Computed values

tetragonal BaN2Ti [I-42d, no. 122]
functional: PBEsol
atomic volume: 16.7 Å³ per atom

trigonal TiMo$_{3}$S$_{6}$Te$_{2}$ [P3m1, #156]
functional: rVV10
atomic volume: 20.7 Å³ per atom

orthorhombic Ag$_{2}$HgGeS$_{2}$Te$_{2}$ [Fmm2, #42]
functional: r2SCAN
atomic volume: 27.7 Å³ per atom

monoclinic TiSn$_{2}$S$_{6}$ [C2/m, #12]
functional: vdW-DF2
atomic volume: 24.4 Å³ per atom

tetragonal Ag$_{2}$AlBS$_{4}$ [I$\bar{4}$, #82], -1.5% biaxial strain parallel to (001)
functional: r2SCAN
atomic volume: 18.5 Å³ per atom

tetragonal CaCuGaAl$_{2}$ [I4mm, #107]
functional: WC
atomic volume: 18.4 Å³ per atom

SbP3 [P1]
functional: rVV10
atomic volume: 23.0 Å³ per atom

rhombohedral InB$_{4}$NAs$_{4}$ [R3m, #160]
functional: PET-MAD-S 1.6 (machine-learned potential)
atomic volume: 14.1 Å³ per atom